Calculated properties

Crystal; Symmetry; System; Theory; Remark; Result
GaInO4Zn; No. 10; Os_{Ga}, Ga and Zn ordered in rows, charge +3, spin 1, about Cs symmetry, nucleus: In with 6 O at 2.14 to 2.39 Å, 3.72 Å from the atom with the most spin; r2SCAN on HSE06 geometries; -; "e²Qq/h of ¹¹⁵In 227 MHz; N↑ − N↓ in the atom's Voronoi cell 0.004 electrons"
bixbyite In2O3; Ia-3; Mn on In's site, charge 0, spin 2, on the In site with 6 O at a mean 2.19 Å, about C2 symmetry, nucleus: In with 6 O at 2.10 to 2.23 Å, 3.87 Å from the atom with the most spin, mean of 2 alike; HSE; the sign means little, as η is near 1; "e²Qq/h of ¹¹⁵In 134 MHz; electric field gradient asymmetry parameter 0.99"